According to GGA-PBE, BaSrHf2O6 in Fm-3m has a D_calc of 7.758 g/cc, a mean nearest-neighbour (NN) spacing of 2.258 Å, a cell parameter a of 8.342 Å and a mean distance d_avg of the 6 nearest atoms from the Hf site of 2.085 Å.
According to GLLB-SC, ScAl2N3 in Cm (+2.4% axial strain along [100] at fixed cross-section) has a theoretical minimum direct band gap of 5.743 eV.